PBE+D3(BJ) run on Ga2B3N4As (R3m), +1.2% biaxial strain in the (0001) plane finished: strain normal to the (0001) plane = -0.078 %
DFT (PBEsol) run on In4PSb3 (P3m1), +0.8% (0001) biaxial strain finished: strain normal to the (0001) plane = -0.443 %
DFT (PBEsol) run on Cd4SSe2Te (P3m1), -3% (0001) biaxial strain finished: strain normal to the (0001) plane = 2.747 %
DFT (PBE) run on HfNb2O10Zr2 (R-3m), +2% (0001) biaxial strain finished: strain normal to the (0001) plane = -2.719 %
rVV10 run on Pt3S4Se2 (P-3m1), +3% (0001) biaxial strain finished: strain normal to the (0001) plane = -4.952 %
rev-vdW-DF2 run on MoSeTe (P-6m2), +3.6% (0001) biaxial strain finished: strain normal to the (0001) plane = -1.743 %
DFT (PBEsol) run on Ga2LaRh3 (P6/mmm), -1% (0001) biaxial strain finished: strain normal to the (0001) plane = 0.871 %
DFT-LDA run on C2NbTa (P-6m2), -0.8% (0001) biaxial strain finished: strain normal to the (0001) plane = 0.242 %
DFT (PBE) run on Ga4Li2PtRh (R-3m), +2% (0001) biaxial strain finished: strain normal to the (0001) plane = -1.202 %
DFT (PBE) run on delta-tungsten carbide, +1.5% (0001) biaxial strain finished: strain normal to the (0001) plane = -0.519 %
DFT (PBE) run on In2N5Sc3 (R-3m), -0.75% (0001) biaxial strain finished: strain normal to the (0001) plane = 0.377 %
DFT (PBEsol) run on Sn3Si7 (R3m), -0.75% biaxial strain in the (0001) plane finished: strain normal to the (0001) plane = 0.354 %
DFT (PBEsol) run on Al3As2Ga3N3P (P31m), -3.6% (0001) biaxial strain finished: strain normal to the (0001) plane = 2.079 %
DFT (PBE) run on Ru3Co2Ga5 (R-3m), +1.5% biaxial strain in the (0001) plane finished: strain normal to the (0001) plane = -1.138 %
DFT (PBEsol) run on C5TaW4 (P-6m2), +1.5% (0001) biaxial strain finished: strain normal to the (0001) plane = -0.538 %
DFT (PBEsol) run on SnSiC2 (P3m1), -2.25% biaxial strain in the (0001) plane finished: strain normal to the (0001) plane = 0.665 %